{"compound": "amorphous SiO2 with 4.1 OH per 100 Å² of surface", "system": "tricarbonyl(1,3-cyclohexadiene)ruthenium adsorbed, supercell area 1.45 nm², p_gas = 10 Pa", "method": "transition-state theory on optB88-vdW//r2SCAN+rVV10", "remark": "not checked against measurements; one patch of a glass that a learned potential made; the slab has a lower form", "log10 θ_mol,eq (fractional, non-reactive) at 250 °C": -4.7}